DFT results

r²SCAN run on LiVW3S8 in No. 194 finished: elastic shear modulus = 36 GPa, modulus of elasticity = 88 GPa